Calculated properties

When the metal atom (of those within 4 Å) whose 1s level changes most at interstitial H (charge +1) in amorphous In-Ga-Zn-O (In:Ga:Zn = 1:3:6) is calculated with HSE06 ΔSCF on r²SCAN geometries (remark: not checked against measurements; a learned potential made the glass; some sites include a lasting rearrangement of the glass), the 1-standard-deviation spread of the Ga 2p XPS chemical shift over the 6 sites at which that atom is gallium is 0.21 eV. We ran LAK ΔSCF on r²SCAN geometries on the metal atom (of those within 4 Å) whose 1s level changes most at an O vacancy (charge +2) in a-InGaZnO4 (cooling rate 3 K/ps) (remark: not checked against measurements; a learned potential made the glass; some sites aren't minima in HSE06; most sites include a lasting rearrangement of the glass) and found that its 1-standard-deviation spread of the Ga 2p XPS chemical shift over the 11 sites at which that atom is gallium is 0.54 eV. When a metal with a share of the trapped electrons at an O vacancy holding one H (charge -1; with two electrons trapped on metals) in amorphous In-Ga-Zn-O (In:Ga:Zn = 2:1:1) is calculated with LAK ΔSCF on r²SCAN geometries (remark: not checked against measurements; a learned potential made the glass; most sites may ionize in a larger cell; some sites aren't minima in HSE06; some sites include a lasting rearrangement of the glass; most sites are probably less stable than at charge +1), the 1-standard-deviation spread of the Ga 2p XPS chemical shift over the 21 sites at which that atom is gallium is 0.26 eV, the 1-standard-deviation spread of the In 3d XPS chemical shift over the 33 sites at which that atom is indium is 0.21 eV and the 1-standard-deviation spread of the Zn 2p XPS chemical shift over the 5 sites at which that atom is zinc is 0.26 eV. When the metal atom (of those within 4 Å) whose 1s level changes most at interstitial H (charge +1) in amorphous In-Ga-Zn-O (In:Ga:Zn = 4:1:1) is calculated with HSE06 ΔSCF on r²SCAN geometries (remark: not checked against measurements; a learned potential made the glass; some sites aren't minima in HSE06; some sites include a lasting rearrangement of the glass), the 1-standard-deviation spread of the Ga 2p XPS chemical shift over the 4 sites at which that atom is gallium is 0.50 eV and the 1-standard-deviation spread of the In 3d XPS chemical shift over the 22 sites at which that atom is indium is 0.29 eV. When the nearest metal to an H on metal at an O vacancy holding one H (charge -1; with two electrons trapped on metals) in amorphous Ga-Zn-O with Ga:Zn = 2:1 is calculated with LAK ΔSCF on r²SCAN geometries (remark: not checked against measurements; a learned potential made the glass; some sites may ionize in a larger cell; some sites include a lasting rearrangement of the glass), the 1-standard-deviation spread of the Ga 2p XPS chemical shift over the 20 sites at which that atom is gallium is 0.37 eV.